C₆H₁₅N₃O₉ in No. 4 was studied in r2SCAN with spin–orbit coupling, where its valence-band spin-splitting energy equals 0.00 meV and its spin splitting of the conduction band equals 0.00 meV. Within r²SCAN, Mg₄HfAu₅ in No. 123 is found to have a density of states at the Fermi level of 0.34 per eV per atom. Ba₃SrMo₂O₉ in No. 164 was studied in r2SCAN+U, where its mass per unit volume equals 6.05 g cm⁻³. SrAsO3 in P1 was studied in r²SCAN, where its hole mass m_h at 5° off the b-axis equals 2.4 m₀ and its m_h at 7° to [100] equals 11 m₀. silver tetracyanoaurate (AgAu(CN)₄) in No. 13 was studied in r²SCAN, where its splitting of the top two valence bands equals 0.00 eV. Rb₂UGeTe₄ in No. 10 was studied in r2SCAN+rVV10, where its effective hole mass parallel to b equals 0.35 m₀ and its m_h* along [101] equals 11 m₀. Pd₆SnSbTe in No. 107 was studied in r²SCAN, where its absorption cross section per particle volume (C_abs/V) for a small sphere immersed in water, 400 to 700 nm equals 21 μm²/μm³ and its absorption cross section per particle volume (C_abs/V) for a small sphere immersed in water, 700 to 1350 nm equals 3.6 μm²/μm³. Within r²SCAN, Hf₂ON₂ in No. 1 is found to have a bulk modulus divided by modulus of rigidity of 2.08, a longitudinal acoustic velocity of 5.94 km s⁻¹, a shear wave velocity of 3.22 km s⁻¹, an average sound speed v_avg of 3.59 km s⁻¹, a Debye temperature θ_D of 458 K and a minimum lattice thermal conductivity κ_min of 1.3 W/(m K). RhPt₆Cu in No. 123 was studied in r²SCAN (remark: metallic, and in good metals electrons carry most of the heat), where its bulk modulus divided by modulus of rigidity equals 2.94, its longitudinal acoustic velocity equals 4.41 km s⁻¹, its shear wave velocity equals 2.14 km s⁻¹, its average sound speed v_avg equals 2.40 km s⁻¹, its Debye temperature θ_D equals 292 K and its minimum lattice thermal conductivity κ_min equals 0.80 W/(m K). Within r2SCAN+rVV10, CaP15 in P-1 is found to have a minimum P–P interatomic distance of 2.18 Å and a shortest Ca–P bond length of 2.93 Å. YWN₃ in No. 161 was studied in HSE06, where its calculated band gap equals 2.51 eV. Sr₂Cu₄ZnSi₃ in No. 115 was studied in r²SCAN (remark: metallic, and in good metals electrons carry most of the heat), where its bulk modulus divided by modulus of rigidity equals 1.85, its longitudinal acoustic velocity equals 5.18 km s⁻¹, its shear wave velocity equals 2.90 km s⁻¹, its average sound speed v_avg equals 3.23 km s⁻¹, its Debye temperature θ_D equals 371 K and its minimum lattice thermal conductivity κ_min equals 0.91 W/(m K). Within r²SCAN, Ca₂Pd₃As₂ in No. 12 is found to have a Ca 3d projected DOS at the Fermi level (states/eV per Ca atom) of 0.34, a Pd 4d projected DOS at the Fermi level (states/eV per Pd atom) of 0.27, an As 4s projected DOS at the Fermi level (states/eV per As atom) of 0.054 and an As 4p projected DOS at the Fermi level (states/eV per As atom) of 0.45. MnCoAlSi in No. 47 was studied in r²SCAN, where its shortest Co–Al bond length equals 2.42 Å and its shortest Mn–Si bond length equals 2.42 Å. Within HSE06, YbMg₂RuH₈ in No. 164 is found to have a calculated minimum direct band gap of 2.19 eV, a calculated band-gap energy (incl. SOC) of 1.45 eV and a calculated SOC-corrected minimum direct gap of 1.58 eV. BaCu₂Sb₂Se₆ in No. 2 was studied in r2SCAN+rVV10, where its splitting of the top two valence bands equals 0.27 eV. SrMn4S8 in R-3m was studied in r²SCAN, where its shear modulus equals 18.2 GPa, its E equals 47.3 GPa, its negative ratio of transverse to axial strain equals 0.30, its mass per unit volume equals 3.17 g cm⁻³, its bulk modulus (K) equals 36.9 GPa and its elastic anisotropy index Aᵁ equals 0.66. LaRh₄Ge₆ in No. 121 was studied in r²SCAN, where its free-carrier plasma frequency equals 2.82 eV, its RMS Fermi velocity equals 4.19 ×10⁵ m/s, its product of resistivity and mean free path equals 27.7 ×10⁻¹⁶ Ω m², its lowest plasma frequency ω_p equals 0.96 eV, its maximum plasma frequency equals 3.38 eV and its figure of merit ρλ along the optimal transport axis equals 19.4 ×10⁻¹⁶ Ω m². Rh2AuIn in P4/mmm was studied in r²SCAN, where its J_s equals 0.13 T and its spin polarisation P(E_F) equals -37 %. Within r2SCAN+rVV10, C₄H₆N₁₁NaO₂ in No. 15 (remark: elastically unstable) is found to have a single-crystal elastic constant C44 of -7.4 GPa, a single-crystal elastic constant C55 of 30.7 GPa, a single-crystal elastic constant C66 of -4.9 GPa, a single-crystal elastic constant C15 of 16.9 GPa, a single-crystal elastic constant C25 of 22.0 GPa and a single-crystal elastic constant C35 of 17.2 GPa. GaP2O6F in C2/c was studied in r²SCAN, where its n-type DOS effective mass equals 0.59 m₀, its N_c at 300 K equals 1.1e+19 cm⁻³, its energy separation to the next conduction band equals 1.11 eV, its effective mass of holes equals 3.4 m₀, its m_h* (DOS) equals 5.7 m₀ and its N_v at 300 K equals 3.4e+20 cm⁻³. Within r2SCAN+rVV10, K₃BiAs₆Se₁₂ in No. 147 is found to have a shortest As–Se bond length of 2.35 Å, a shortest Bi–Se bond length of 2.97 Å and a shortest K–Se bond length of 3.26 Å. CsBiFeCl₆ in No. 5 was studied in r2SCAN+U+rVV10, where its hull distance equals 46 meV per atom, its mass per unit volume equals 3.34 g cm⁻³ and its DFT+SOC formation energy equals -1.382 eV/atom. BaMg₂PtGa in No. 123 was studied in r²SCAN, where its reflectance (λ = 450 nm) equals 51 %, its reflectance (λ = 550 nm) equals 48 %, its reflectance (λ = 633 nm) equals 46 % and its reflectance (λ = 650 nm) equals 45 %. Within r²SCAN, orthorhombic Sr₂ScGaO₅ is found to have an electron occupation of the 2p subshell per oxygen atom of 5.1 and a band center ε_2p − E_VBM of occupied O states of -1.90 eV. Within r²SCAN, Ti₂MoMn in No. 123 is found to have a spectral position of the reflectivity minimum of 470 nm and a dip reflectivity R_dip of 50 %. Sc₃RuIr₂ in No. 164 was studied in r²SCAN, where its free-carrier plasma frequency equals 5.94 eV, its RMS Fermi velocity equals 7.65 ×10⁵ m/s, its product of resistivity and mean free path equals 11.4 ×10⁻¹⁶ Ω m², its lowest plasma frequency ω_p equals 5.88 eV, its maximum plasma frequency equals 5.97 eV and its figure of merit ρλ along the optimal transport axis equals 11.3 ×10⁻¹⁶ Ω m². Cs₃U₂O₆(AsO₄) in No. 15 was studied in r²SCAN, where its shortest As–O bond length equals 1.68 Å, its shortest U–O bond length equals 1.85 Å and its shortest Cs–O bond length equals 3.02 Å. Within r²SCAN, Zr5SnSb3 in P63/mcm is found to have a reflectance (λ = 450 nm) of 45 %, a reflectance (λ = 550 nm) of 49 %, a reflectance (λ = 633 nm) of 53 % and a reflectance (λ = 650 nm) of 53 %. Sr2Pd3Al4Si in P-4m2 was studied in r²SCAN, where its absorption cross section per particle volume (C_abs/V) for a small sphere immersed in water, 400 to 700 nm equals 27 μm²/μm³ and its absorption cross section per particle volume (C_abs/V) for a small sphere immersed in water, 700 to 1350 nm equals 4.7 μm²/μm³. SrMg₂In₂ in No. 129 was studied in r²SCAN, where its average net Bader charge per Sr atom equals 1.35 e, its average net Bader charge per Mg atom equals 1.28 e and its average net Bader charge per In atom equals -1.96 e. Within r²SCAN, Pd₃RhTe₆ in No. 146 is found to have a single-crystal elastic constant C11 of 129 GPa, a single-crystal elastic constant C12 of 72.6 GPa, a single-crystal elastic constant C13 of 77.1 GPa, a single-crystal elastic constant C33 of 80.3 GPa, a single-crystal elastic constant C44 of 19.2 GPa and a single-crystal elastic constant C14 of 1.9 GPa.